At the r2SCAN level, tetragonal Sc2W (I4/mmm) shows a V/N of 21 Å3/atom.

According to r2SCAN, Sc2IrO5 (P2/m) has a V/N of 11 Å3/atom.

According to r²SCAN+rVV10, orthorhombic Ag2TaSbO6 (Imma) has a crystal density of 7.41 g/cc, an energy above the convex hull of competing phases of 37 meV/atom and a cohesive energy E_c of 5.15 eV per atom.

At the r²SCAN+U level, trigonal Cu5FeSc6O13 (P3m1) shows a formation energy from the elements of -2.7 eV per atom.

According to r2SCAN, triclinic PdRuMoO6 (P1) has a highest magnetic moment on any atom of 0.97 μB, a magnetization of 0.00 T and an unsigned degree of spin polarisation at E_F of 6 %.

According to r2SCAN, monoclinic Ga3AlO3 (C2/m) has a formation energy from the elements of -1.9 eV per atom.

At the r2SCAN level, tetragonal WCr2Be4B4 (I4/mmm) (nonmagnetic calculation) shows a crystal density of 6.86 g/cc, a cohesive energy E_c of 5.18 eV per atom and a Fermi-level density of states of 0.396 per eV per atom.

According to r²SCAN+rVV10, the (101) surface of PdTe15O31 (P1) has a surface energy of 0.6 J/m^2.

At the r2SCAN level, tetragonal MnAlSi2 (P4_2/mnm) shows a crystal density of 4.12 g/cc, an energy above the convex hull of competing phases of 155 meV/atom and a cohesive energy E_c of 4.12 eV per atom.

At the r2SCAN level, GdCo (I41/amd) shows a V/N of 22 Å3/atom.

According to r²SCAN+rVV10, trigonal NiAu2As2 (P-3m1) has a formation energy from the elements of 0.1 eV per atom.

According to r²SCAN+U, monoclinic FeTiO3F (Cc) has a shear modulus of 79 GPa and an elastic modulus of 206 GPa.